DFT results

1. MgAl2O4 spinel (Fd-3m), vanadium (V, which isn't a vacancy) on Mg's site: HSE06 nearest-neighbour V–O distance, charge state 0 2.00 angstrom, off-center displacement of V (charge state 0) 0.04 angstrom, nearest-neighbour V–O distance, charge state -1 1.96 angstrom, off-center displacement of V (charge state -1) 0.29 angstrom
2. H_i in a-In-Si-Zn-O (In:Si:Zn = 3:1:2), H attached to Zn (1.58 Å) and a second Zn (1.86 Å), 2.35 Å from the closest O, charge state q = -1: r²SCAN (remark: a learned potential made the glass; this method's wavenumbers just missed their lab check) harmonic ν_max of H 1779 cm-1, H Bader charge -0.42 e
3. Ta-site K in amorphous TaB₂, average over sites: PBEsol on r2SCAN geometries (remark: not checked against measurements; a learned potential made the glass; some hops differ from the host atom's; only 2 sites gave a value; sites were chosen for an easy hop of the host's atom) binding energy to a neighboring Ta vacancy (positive = attractive) 0.40 eV, vacancy-mechanism activation energy referenced to Ta self-diffusion, ΔEm − Eb with Eb positive for attraction -1.83 eV
4. cubic GaAs (No. 216), interstitial Li at the Ga core of the 60° perfect dislocation, Burgers vector 1/2⟨110⟩, line along ⟨110⟩, glide plane (111), core structure: glide set, with a 5/7 ring and a single period, one defect per 16.0 Å of line: HSE06 on r2SCAN geometries (remark: the same calculation in r2SCAN missed its lab check in Si; includes the potential of a charged line, which depends on the cell) defect–dislocation interaction energy at defect charge q = +1, with attraction counted as positive 0.03 eV
5. RuO2 (P42/mnm), B migration by the interstitial mechanism, in the slowest direction, within the (001) plane: RPBE + harmonic transition-state theory on rescaled r2SCAN geometries and vibrations (remark: not checked against measurements; run without spin, though r2SCAN would give the crystal moments) log₁₀ D (D in m²/s) at 100 °C -37.5, log₁₀ D (D in m²/s) at 400 °C -23.5, log₁₀ D (D in m²/s) at 800 °C -16.9, Arrhenius activation energy Ea of diffusion at 400 °C 2.34 eV, common logarithm of the diffusion frequency factor D₀ in m²/s at 400 °C -6.0
6. amorphous Si₂N₂O surface bearing 1.7 NH₂ groups, 3.4 OH groups and 3.4 NH groups per square nanometer, etch step (*N)(*O)2Si(NH2) + HF(g) → (*N)(*O)SiF(NH2) + *OH (HF breaking the Si-O back bond, with a neighbouring group of the surface as the proton's relay), Si site with initial bond lengths Si-O 1.63, 1.64 Å and Si-N 1.71, 1.72 Å, breaking the 1.63 Å bond, 1.18 nm² cell: r2SCAN+rVV10 (remark: its edge-sharing tetrahedra may be unusually reactive; one patch of a glass that a learned potential made; one site of one small amorphous model; the surface is metastable, as it has a lower form) d(Si–F) of the new bond in the product 1.60 angstrom, product O–H bond length (shorter of the two newly formed bonds) 0.97 angstrom, longer new O-H bond, product-state length 0.97 angstrom
7. polar o-phase (Pca21) ZrO₂ (011) film with 10 layers of metal ions and vacuum on both sides, c as the polar axis, unpassivated: r2SCAN+rVV10 (remark: not checked against measurements; includes the effect of the field from its faces' net charge; it may have no barrier to the lower form; only metastable) surface excess stress per side of the slab, parallel to the 5.27 Å cell axis (negative if compressive) -2.05 N/m, excess stress per surface transverse to the 5.27 Å cell edge (positive values tensile) 2.47 N/m, magnitude of the shear component of the excess stress per face along the 5.27 Å axis 1.51 N/m
8. wurtzite CdS (No. 186), potassium replacing cadmium (KCd): DD-RSH-CAM (remark: this method missed its lab check) double donor level (2+/+) above Ev 0.30 eV, double donor level (2+/+) below Ec 2.51 eV, transition level (+/-) above Ev 0.83 eV, transition level (+/-) below Ec 1.98 eV
9. non-crystalline In-Ga oxide of metal composition In:Ga = 1:5, In atom (bonded to 5 O; 3.10 Å from the defect) at interstitial H (charge -1; as H on metal; nearest metals Ga at 1.6 Å, In at 2.3 Å, Ga at 3.0 Å, In at 3.1 Å and Ga at 3.2 Å): r²SCAN (remark: not checked against measurements; a learned potential made the glass; usually not the lowest form at this charge; without the cell's charged background, about 0.2 eV higher per unit of positive charge; with the core hole its sign may differ) initial-state ΔBE(In 1s) vs. the In mean in the defect-free film -0.05 eV, initial-state indium 1s core-electron binding energy minus that of the same atom without the defect -0.01 eV
10. tetragonal (P42/nmc) HfO2 with Eu on 18.8% of the cation sites and compensating vacancies on 4.69% of the O sites, stress-free, one quasi-random Hf26Eu6O61 cell: LDA (remark: the same calculation in r2SCAN+rVV10 missed its lab check; the tetragonal cell is distorted, and is tetragonal only on average; nearer to cubic than to tetragonal) average clamped static dielectric constant 24.8, lowest principal static κ at fixed strain 23.6, intermediate principal static dielectric constant (strain-clamped) 24.3, largest principal low-frequency dielectric constant, clamped (fixed strain) 26.4
11. 4H-SiC (No. 186), defect pair of aluminum replacing silicon and magnesium replacing silicon (AlSi–MgSi), 4H polytype, charge -1, spin 1, on the hexagonal site of Si and the quasi-cubic site of Si, about Cs symmetry, nucleus: Al with 4 C at 1.96 to 1.99 Å, part of the defect, 1.96 Å from the atom with the most spin: HSE06 (remark: the isotropic part lacks core polarization) a_iso(²⁷Al) -13.6 MHz, ²⁷Al anisotropic hyperfine constant b (A∥ = a + 2b) 1.64 MHz
12. amorphous In-Ga-Zn-O (In:Ga:Zn = 2:1:3), O atom (of a hydroxyl; neighbours Zn at 2.00 Å (which has 4 O), In at 2.16 Å (6 O), In at 2.29 Å (5 O); H at 1.010 Å; 1.01 Å from the defect) at interstitial H (charge -1; as a hydroxyl; nearest metals Zn at 2.5 Å, Zn at 2.6 Å, Zn at 2.6 Å, Ga at 2.7 Å and In at 2.7 Å): LAK on r2SCAN geometries (remark: such values missed their lab check; a learned potential made the glass; it may ionize in a larger cell; metals trap two of the electrons, and in HSE06 such forms are almost never as stable as charge +1) nuclear quadrupole coupling constant C_Q of ¹⁷O -3.67 MHz, η (EFG) 0.16
13. isolated Au adatom at the A step of stepped Ti(0001) (square microfacet): PBEsol adatom energy at the step bottom relative to the terrace -0.375 eV
14. an extra B atom in amorphous Ti35Al15N50, relaxed from the largest voids, mean over sites: r²SCAN (remark: not checked against measurements; a learned potential made the glass; the glass settled further at some sites) insertion energy relative to bulk B 0.67 eV
15. dissociation of adsorbed N₂O into adsorbed NO and N on N(CH₃)₂-precovered Mo(110) (4.5 N(CH₃)₂ per nm²), surface cell area 1.12 nm²: harmonic transition-state theory on optB88-vdW//rev-vdW-DF2 (remark: the same calculation in rev-vdW-DF2 missed its lab check on clean surfaces' barriers; the layer rearranges into a higher form than its reference, and a lower one may exist; any barrier to entering the layer is left out; no saddle, as the path falls straight to the products) log10 of the reactive uptake coefficient at 300 °C, excluding site blocking by the layer 0.0
16. missing O atom with Se added, near the boundary of amorphous SiO₂ on amorphous InGaZnO₄, z = 0.8 Å into amorphous InGaZnO₄, with z = 0 at interface 1: r²SCAN (remark: one site in one model; a lower structure may be missing; includes a wider rearrangement of the stack; not checked against measurements) detachment energy of selenium as a free atom when the Fermi level lies at the valence band edge of amorphous InGaZnO₄ 2.84 eV